Computed values

## Y₃ScO₆ (#148), substitutional indium impurity at the scandium site (In_Sc) (site 1 of 2), sublattice concentration 1/4
DFT-PBEsol results
substitution energy: 5.24 eV